DFT results

formula; case; functional; remark; ⁷¹Ga quadrupolar coupling constant C_Q [MHz]
low-density a-InGaZnO4 model with ρ = 5.24 g·cm⁻³; "Ga atom (bonded to 4 O; 3.12 Å from the defect) at an O vacancy (charge +2; the missing O was bonded to 2 In and 1 Zn; nearest metals In at 2.0 Å, In at 2.1 Å, Zn at 2.3 Å, Ga at 3.1 Å and Zn at 3.2 Å)"; LAK on r²SCAN geometries; "such values missed their lab check; a learned potential made the glass; includes a lasting rearrangement of the glass"; 27.4